[r²SCAN+rVV10] RbTl4Br2Cl3 (space group Immm): average electron effective mass = 0.56 m_e
[r²SCAN+U] CaMn3O5 (space group P21/m): band-gap shift per unit pressure = -7.7 meV/GPa, theoretical band-gap deformation potential dE_g/d ln V = 1.02 eV, theoretical slope of the minimum direct gap vs. ln(V/V_0) = 0.13 eV, relative change in magnetic moment per unit volumetric strain, (dM/M)/(dV/V) = 0.15, inverse volume compressibility = 132 GPa
[r²SCAN+rVV10] GaPH4Cl4 (space group I41/a): theoretical E_g^dir = 5.02 eV
[r2SCAN] La2IrGa (space group P21/m): elastic stiffness constant C46 = 1.1 GPa
[r2SCAN] BaPt4In4 (space group P42/nmc): barium 5d density of states at the Fermi energy per eV per barium atom = 0.33, platinum 5d density of states at the Fermi energy per eV per platinum atom = 0.29, indium 5s density of states at the Fermi energy per eV per indium atom = 0.082, indium 5p density of states at the Fermi energy per eV per indium atom = 0.51
[r2SCAN] VRh5Pt6 (space group Immm): V-projected spin moment magnitude from a calculation with spin-orbit coupling = 0.22 μB, net spin moment μ_S from a spin-orbit calculation = 0.00 μB per formula unit
[r²SCAN+rVV10] Ca2Ge2Bi (space group Cmmm): principal component of the electric field gradient at the calcium site = -1.13 ×10²¹ V/m², EFG asymmetry (Ca) = 0.46, magnitude of e²qQ/h at the Ca site = 1.12 MHz, frequency of the uppermost Ca NQR line = 0.234 MHz, principal component of the electric field gradient at the germanium site = -10.5 ×10²¹ V/m², EFG asymmetry (Ge) = 0.18
[r2SCAN] Ca2Co3Rh2B4 (space group Fmmm): shear modulus = 105 GPa, Young modulus = 262 GPa, Poisson ratio = 0.24, density = 6.37 g/cm3, inverse volume compressibility = 165 GPa, universal anisotropy index (5G_V/G_R + K_V/K_R − 6) = 0.16
[r2SCAN] La2Ni3GaSi4 (space group P-4m2): volume per atom = 16.6 Å³ per atom
[r²SCAN+rVV10] Tl3Br7Cl (space group Cm): volume per atom = 32.1 Å³ per atom
[r2SCAN] MnNiIrGa (space group I-4m2): relative change in magnetic moment per unit volumetric strain, (dM/M)/(dV/V) = 0.61, inverse volume compressibility = 198 GPa
[r2SCAN] Y2ZrPt2 (space group P4/mbm): bulk modulus B = 111 GPa